AlCl₂(H₂O)–SbH₂ + H₃O⁺(aq) (Al–Sb acid hydrolysis, AlSb cluster model), +3 explicit H2O, [etchant] = 1 mol/L, alternative to the lowest-barrier path, hydrolytic; PBE0-D3(BJ)/SMD//B3LYP-D4 (remark: this method missed its lab check; the metal has fewer neighbors than in many solids, so may react far more easily than its film; the metal may hold too few waters; ωB97M-V's barriers on metals are below measured ones); effective activation Gibbs energy at 25 °C (maximum rise above the lowest preceding minimum, reactants included): 48.7 kJ/mol
GaN, (Fe_Ga–Li_Ga) defect complex, net charge +1, S = 3 spin state, roughly Cs-symmetric; DD-PBE0 on HSE06 geometries (remark: may be spin-contaminated); N↑ − N↓ summed over all Fe atoms: 3.63 electrons; N↑ − N↓ summed over all Ga atoms: 0.10 electrons; N↑ − N↓ summed over all Li atoms: 0.07 electrons; N↑ − N↓ summed over all N atoms: 2.21 electrons
polar Pca2₁ phase of Hf₀.₅Zr₀.₅O₂ with 6.25 cat.% Al and 6.25 cat.% Ta, film orientation (001), biaxial strain 0%, one Hf₁₄Zr₁₄Al₂Ta₂O₆₄ SQS, switching path: uniform, via tetragonal; r²SCAN+rVV10 (remark: the tetragonal structure is distorted); average relative displacement of anions and cations on polarization reversal: 0.510 Å; average dynamical charge per anion along the switching path: -1.96 e
Ru_3 on the α-cristobalite SiO₂(101) surface, surface Cl concentration 4.9 nm⁻², lowest-energy isomer identified, without surface reaction; rev-vdW-DF2 (remark: the same calculation in r2SCAN+rVV10 missed its lab check; rests on an intact structure that is metastable against reacting with the surface); energy per atom relative to the bulk metal: 4.26 eV; mean adsorption energy per atom relative to free atoms (positive = exothermic): 2.90 eV
amorphous ternary oxide containing indium and zinc in a mole ratio of 1 to 5, O atom (bonded to 4 Zn at 1.88 to 2.03 Å), quenched, defect-free, sample ID 4; HSE06 on r²SCAN geometries (remark: such values missed their lab check; a learned potential made the glass); ¹⁷O quadrupolar coupling constant C_Q: -1.58 MHz
the second transition state in the aqueous cleavage of the Si-O bond of Si(OH)-O at a corner of the cage Si4O6, whose other corners bear H (a cluster model of SiO2) by water (helped by H3PO4), 3 further explicit waters, etchant at 1 mol/L, associative path; at this point: Si-O breaks and 2 H transfers; B3LYP-D4/C-PCM; Si-O bond distance (bond to the leaving group): 2.004 Å; magnitude of the imaginary frequency ν‡: 421 cm⁻¹
the reaction Al(N(CH3)2)2(EtCp)* → Al(N(CH3)2)2* + (EtCp)* on Al/Ru-terminated RuAl(110); rev-vdW-DF2 (remark: this method missed its lab check; an adsorbate's ring lies on the surface, and has nearly left its metal); activation barrier relative to the adsorbed reactant: 0.77 eV
hexagonal La2O3 [P-3m1], Al on La's site next to F on O's site, charge 0, spin 1/2, on the O site with 6 La at a mean 2.73 Å, about C1 symmetry, nucleus: La with 7 O at 2.33 to 2.87 Å, 3.7 Å from the atom with the most spin; DD-PBE0 on HSE06 geometries (remark: the cell is far too small for this state; the isotropic part lacks core polarization); isotropic HFCC for lanthanum-139: 35.8 MHz; b(¹³⁹La) (A∥ = a_iso + 2b): 5.37 MHz
β-Si3N4(0001) with 6.0 NH2 and 6.0 NH per nm², reaction N-H* + Si2H6 → N-SiH2(SiH3)* + H2 (first ligand exchange), 1.50 nm² cell; HSE06-D3(BJ)//r²SCAN+rVV10 (remark: not checked against measurements); pre-reaction adsorption energy (negative = energetically favorable): -0.44 eV; energy of reaction ΔE_r (reactants and products both separated): -0.71 eV; energy of the adsorbed products relative to the separated reactants, prior to desorption: -0.78 eV; energy change on desorption of the product molecule (adsorbed → gas): 0.07 eV
Ti₂N [P4₂/mnm], B interstitial migration, top of the 3D migration barrier, 6-fold Ti-coordinated B, host N off-lattice; r²SCAN; q_Bader(B): -1.83 e; B Bader volume: 14.4 Å3
gas-phase dissociative electron attachment e⁻ + Ta(CH2SiMe3)Cl4 → TaCl4⁻ + CH2SiMe3; r²SCAN-D4//ωB97X-D3(BJ) (remark: not checked against measurements; a ground state's spin is unsure); 0 K thermochemical limit for the reaction: 0.80 eV
Al(acac)(CH₃)₂(ads) → Al(CH₃)₂(ads) + acac(ads) on Rh(100), acac: acetylacetonate; rev-vdW-DF2 (remark: this method puts whole depositions too far uphill); ΔE of reaction with adsorbates at infinite separation: 0.65 eV
polar Pca2₁ HfO₂ with cation-site La and anion-site H fractions of 3.12% and 1.56% respectively, stress-free, one Hf₃₁LaO₆₃H SQS, homogeneous ferroelectric reversal along the tetragonal-mediated path; HSE06 on r²SCAN+rVV10 geometries (remark: not checked against measurements); polarization reversal barrier: 79.6 meV per formula unit
BP (F-43m) with a substitutional germanium concentration of 1.3×10²¹ cm⁻³ (3.12% of the phosphorus sublattice), regularly spaced neutral dopants, constrained to the pristine r2SCAN cell, no SO coupling; r²SCAN (remark: not checked against measurements); number of free holes per dopant atom: 1
amorphous InGaZnO_x (In/Ga/Zn molar ratio 5/1/6), O atom (bonded to 1 In, 1 Ga and 2 Zn; 3.01 Å from the defect) at an O vacancy holding one H (charge -1; as H on metal; the missing O was bonded to 4 Zn; nearest metals Zn at 1.8 Å, Zn at 1.9 Å, Zn at 2.1 Å, Zn at 2.1 Å and Ga at 3.5 Å); r²SCAN (remark: not checked against measurements; a learned potential made the glass; it may ionize in a larger cell; metals trap two of the electrons, and in HSE06 such forms are almost never as stable as charge +1; without the cell's charged background, about 0.2 eV higher per unit of positive charge; with the core hole its sign may differ); O 1s BE shift (initial state only) vs. mean O BE of the defect-free film: 0.35 eV; defect-induced initial-state shift in the O 1s binding energy of the same atom: -0.10 eV
gas-phase ligand exchange via proton transfer SnCl₄ + CH₃C(O)OH → Sn(CH₃C(O)O)Cl₃ + HCl; ωB97M-V//ωB97X-D3(BJ); molar reaction enthalpy Δ_rH at T = 298 K: 20.1 kJ/mol; ΔG_r at 1 bar and 100 °C: 25.5 kJ/mol; ΔG_r at 1 bar and 200 °C: 27.2 kJ/mol; ΔG_r at 1 bar and 300 °C: 28.8 kJ/mol; ΔG_r at 1 bar and 400 °C: 30.5 kJ/mol
Si₄O₅N₂ on (001) silicon, Si atom (bonded to 1 O at 1.64 Å and 3 Si at 2.36 to 2.48 Å; 2.5 Å from the defect's centre; 1.1 Å into the Si from the interface) at a regular Si-Si bond with added F (charge -1; 1.0 Å into the Si from the interface) in a stack; HSE (remark: one small model of the interface; atoms move off their sites; a bond of the stack has broken); ground-state intrinsic atomic orbital (IAO) charge on the silicon atom: 0.60 e
OH/H-terminated Si(100)-(2×1) (one of each per dimer, all OH on the same side of the dimer row), Ti atom (bonded to 4 I, and to O of the surface) of intact adsorbed TiI4, adsorbate coverage of 0.85 per nm²; r²SCAN on r²SCAN+rVV10 geometries (remark: the surface is metastable, as it has a lower form; less sure, as electrons probably drifted into a level that the hole pulls down); Ti Bader charge (core-hole state, incl. hole charge): 1.37 e; gain in QTAIM electron population of the adsorbate due to the core hole (exaggerates the charge transfer): 0.52
excess Hf atom in non-crystalline Si₃N₄, total charge +2, E_F halfway between the band edges, sample mean over cells with the metal at each cell's lowest-energy site; DD-PBE0 on r²SCAN geometries (remark: not checked against measurements; a learned potential made the glass; the guest binds to a flaw of the glass in some cells); solution energy relative to an isolated Hf atom: -5.96 eV
ZrO₂ (orthorhombic, Pca21, polar) with 1.56% of the anions replaced by N and 1.56% by H, Zr₃₂O₆₂NH cell at its equilibrium lattice parameters; HSE (remark: not checked against measurements); unit-cell parameter a: 5.264 Å; b lattice parameter: 5.058 Å; c lattice parameter: 5.089 Å
reconstructed OH-terminated amorphous Al₂O₃ surface with 0.9 HF/nm² added, recoil ejection of AlF(OH) from the surface, AlF(OH) launched as a whole with 16.22 eV along the outward normal, its Al having 2 bonds to surface O and lying 2.05 Å below the outermost atom, 1.11 nm² surface cell, T = 0 K, single trajectory; r²SCAN molecular dynamics (remark: a learned potential made the glass); net restoring force F acting on the recoiling AlF(OH) at 7.7 fs: 4.11 eV/Å; net restoring force F acting on the recoiling AlF(OH) at 15.67 fs: 4.62 eV/Å; net restoring force F acting on the recoiling AlF(OH) at 24.06 fs: 4.13 eV/Å; net restoring force F acting on the recoiling AlF(OH) at 32.89 fs: 3.63 eV/Å; net restoring force F acting on the recoiling AlF(OH) at 43.39 fs: 3.37 eV/Å; net restoring force F acting on the recoiling AlF(OH) at 55.39 fs: 3.23 eV/Å
homogeneous gas-phase protolytic reaction between RuOF₄ and HCOOH producing RuO(HCOO)F₃ and HF; PW6B95-D3(BJ)//ωB97X-D3(BJ) (remark: the same calculation in ωB97M-V missed its lab check on transition metals' reaction enthalpies); molar reaction enthalpy Δ_rH at T = 298 K: -20.4 kJ/mol
Ti₅Si₃ [P6₃/mcm], Fe solute, chemical-potential range limited by precipitation of the pure elements or by vacancies forming spontaneously, without other compounds as competing phases; optB86b-vdW on r²SCAN geometries (remark: the same calculation in r2SCAN missed its lab check; this route is in doubt); equilibrium E_a for Ti-vacancy-assisted diffusion from the ground-state site, Ti-rich: 5.97 eV; equilibrium activation energy for diffusion by the Ti vacancy mechanism, relative to its most stable site (Si-rich limit): 4.17 eV
solid Fe(C9H15O2)3 (C9H15O2 has SMILES CCCCC(C(C)=O)=C(C)[O-]), molecular crystal, space group P-1, 2 formula units per primitive cell, hypothetical packing copied from the Co analogue; rev-vdW-DF2; calculated density: 1.270 g/cc